DFT results

Formula; Symmetry; System; Method; Remark; Energy of substitution [eV]
4H-zinc monosulfide; P6₃mc, No. 186; C on the S site (C(S)) (site 1 of 2), sublattice concentration 1/16; r2SCAN; -; 6.4
Ge₇Sn₅; P3, No. 143; In on the Ge site (In(Ge)) (next to 4 Sn), sublattice concentration 1/21; r²SCAN+rVV10; -; 0.6
ordered Sc₀.₂₅In₀.₅Ga₀.₂₅N; Cm, No. 8; Cd on the Sc site (Cd(Sc)), sublattice concentration 1/4; r2SCAN; -; 6.1
Fe2Si; P-3m1; Cd substituting for Si, 1 in 12; MACE-MPA-0 (machine-learned potential); -; 3.3
Sr4Cu3Ga; Pmm2; Pt substituting for Cu (site 2 of 3), 1 in 12; SevenNet-l3i5 (machine-learned potential); -; -2.0
BaCu2O2; I41/amd; Cs substituting for Ba, 1 in 6; PBEsol; doubtful: it relaxed to a cell whose proportions differ from the given one's by over 8%; 2.9
ordered K₀.₄Li₀.₆I; C2/m, No. 12; Na on the Li site (Na(Li)) (4-fold site), sublattice concentration 1/9; PBEsol; -; 0.2
double perovskite strontium aluminum niobate; -; Ru on the Al site (Ru(Al)), sublattice concentration 1/4; LDA; doubtful: it includes the strain energy of another functional's geometry; 6.3
CoO₆Sr₂Ta; Fm3̄m, No. 225; Mn on the Co site (Mn(Co)), sublattice concentration 1/4; r²SCAN+rVV10; doubtful; -0.7
LiSe₂V; R3m, No. 160; Sn on the vanadium site (Sn(V)), sublattice concentration 1/7; PBEsol; doubtful: the cells may be in different spin or electronic states, so their differences needn't come from the stated change; 3.1
AgF₆Na₂Tl; R3, No. 146; Sn on the Tl site (Sn(Tl)), sublattice concentration 1/4; PBEsol; -; -2.7
SrGe2O5; P-1; Sb substituting for Ge (site 1 of 3), 1 in 8; r2SCAN; doubtful; 2.1
ordered Zr₀.₅Ti₀.₅Se₂; P2/m, No. 10; Mg on the Ti site (Mg(Ti)), sublattice concentration 1/4; PBEsol; doubtful: it includes the strain energy of another functional's geometry; 2.1
CuSbTe; P2₁3, No. 198; I on the Te site (I(Te)), sublattice concentration 1/8; HSE06; doubtful: it includes the strain energy of another functional's geometry; 0.5
Si₃Y; I4/mmm, No. 139; W on the Y site (W(Y)) (17-fold site), sublattice concentration 1/8; MACE-MPA-0 (machine-learned potential); -; 3.7
AlBNP; Pmc2₁, No. 26; Ge on the B site (Ge(B)), sublattice concentration 1/8; HSE06; doubtful: it includes the strain energy of another functional's geometry; 2.5
CaCuO₂; P4/mmm, No. 123; In on the Ca site (In(Ca)), sublattice concentration 1/8; TM; doubtful: it includes the strain energy of another functional's geometry; 3.2
Mo2S3Se; R3m; I substituting for Se (site 1 of 2), 1 in 6; r2SCAN; doubtful: it includes the strain energy of another functional's geometry; 1.9
Ge₂Si₃Sn; Cm, No. 8; Bi on the Sn site (Bi(Sn)) (next to 4 Ge), sublattice concentration 1/6; r²SCAN+SOC; doubtful: it includes the strain energy of another functional's geometry; 1.2
KNaS; Pnma; Br substituting for S, 1 in 8; MACE-MPA-0 (machine-learned potential); -; -0.1
CaCd₂Cs₂O₄; C2/m, No. 12; Se on the O site (Se(O)) (6-fold site), sublattice concentration 1/12; r²SCAN+D3(BJ); -; 1.6
GeRh₃Y₂; R3̄m, No. 166; Ca on the Y site (Ca(Y)), sublattice concentration 1/8; rMS-RPBEl; doubtful: it includes the strain energy of another functional's geometry; 1.0
MoNTa; P4/nmm, No. 129; Se on the N site (Se(N)), sublattice concentration 1/8; r2SCAN; -; 5.4
F₆MnNi; R3̄, No. 148; Ti on the Mn site (Ti(Mn)), sublattice concentration 1/4; r2SCAN; doubtful; -4.9